compound & space group & system & theory & remark & result \\
\hline
corundum Al$_{2}$O$_{3}$ & - & $\mathrm{N_{i}}$ migration, q = -3 & RPA+ on HSE06's orbitals & this method missed its lab check & migration barrier in all three dimensions 2.51 eV \\
xenotime YPO4 & I41/amd & neutral P vacancy, P-rich & r2SCAN & - & defect formation energy without geometry optimisation 17.59 eV; Δμ$_{tot}$ 1 μ_B \\